r²SCAN+rVV10 predicts that triclinic Tl$_{2}$AgBSe$_{4}$ (P-1) has a density ρ of 6.89 g/cm³, a formation energy ΔE$_{cp}$ relative to the most competing phases of 48 meV per atom and an E$_{coh}$ of 3.37 eV/atom.
r²SCAN+rVV10 gives trigonal YBiUO$_{6}$ (P3m1) a density ρ of 8.77 g/cm³, a formation energy ΔE$_{cp}$ relative to the most competing phases of 75 meV per atom and an E$_{coh}$ of 6.29 eV/atom.
r²SCAN+rVV10 predicts that Lu2Mn2Se5 (C2/m) has a density ρ of 6.18 g/cm³, a formation energy ΔE$_{cp}$ relative to the most competing phases of 42 meV per atom and an E$_{coh}$ of 4.83 eV/atom.
r2SCAN gives orthorhombic Mn$_{3}$Cu$_{3}$GeAs$_{2}$ (Pmmn) a density ρ of 7.20 g/cm³, an E$_{coh}$ of 3.66 eV/atom and a total density of states (TDOS) at E$_{F}$ of 0.21 per eV per atom.